Computed values

* AlCl₂* → AlCl* + Cl* on Al/Cu-terminated η2-CuAl(001) (axes b < c < a): rev-vdW-DF2 (remark: this method puts whole depositions too far uphill) reaction energy with each species adsorbed separately 0.00 eV
* the reaction Co(Me-amd)2* → Co(Me-amd)* + Me-amd* on Co/Si-terminated CoSi2(110), Me-amd: N,N'-dimethylacetamidinate: rev-vdW-DF2 (remark: this method puts whole depositions too far uphill) reaction energy with each species adsorbed separately -2.48 eV
* SiO₂ glass with six Si atoms per OH group (represented by Si₃₆O₇₅H₆), reaction Si-OH + HBr → Si-Br + H2O of one molecule with one Si-OH bond, for a representative 1.61 Å bond between the Si under attack (bound to 4 O) and the leaving-group O (bound to 1 H and 1 Si, bond angle 121°): PBE0-D3(BJ) on r2SCAN+rVV10 geometries (remark: the same calculation in r2SCAN+rVV10 missed its lab check on reaction energies; the glass is a bond-switching model; includes a lasting rearrangement of the glass) reaction energy (relative to the gas-phase molecule and pristine glass, by-product in the gas phase, negative if exothermic) 0.58 eV
* amorphous ZrSiO₄ network, reaction Si-O + H2 → Si-H + H-O of one molecule with one Si-O bond, at one 1.67 Å bond selected for low product energy, attacked Si coordinated by 4 O, leaving O by 1 Si and 2 Zr, its other bonds at 98° and 105° to the breaking bond: r2SCAN+rVV10 (remark: this method missed its lab check on reaction energies; a learned potential made the glass; the search is unsure in glasses with a metal) Δ_rE relative to the infinitely separated molecule and glass, negative if exoergic 0.48 eV
* surface reaction SiCl₂I₂_ads → SiCl₂I_ads + I_ads on NiSi(010) terminated by both Ni and Si atoms (axis convention b < a < c): r2SCAN+rVV10//rev-vdW-DF2 (remark: not checked against measurements) reaction energy with each species adsorbed separately -1.69 eV
* the reaction Ti(N(CH3)2)Cl2* → Ti(N(CH3)2)Cl* + Cl* on Si/Ti-terminated Ti5Si3(0001): optB88-vdW//rev-vdW-DF2 (remark: this method puts whole depositions too far uphill; the program warned about an electronic state) reaction energy with each species adsorbed separately -0.41 eV
* the reaction CFO* → CF* + O* on Ir(100): optB88-vdW//rev-vdW-DF2 (remark: not checked against measurements) reaction energy with each species adsorbed separately 0.03 eV
* surface step SiH₄* + Cl* → SiH₃* + HCl* on the Si-terminated TaSi₂(101̄2) surface carrying 9.2 preadsorbed Cl per nm², surface cell area 1.53 nm²: optB88-vdW//rev-vdW-DF2 (remark: not checked against measurements; the surface itself rearranges; an adsorbed state may be short-lived; the layer rearranges into a higher form than its reference, and a lower one may exist; the layer has a lower arrangement that the search missed; may include a further rebuilding of the surface; the layer is metastable) reaction energy with each species adsorbed separately 0.99 eV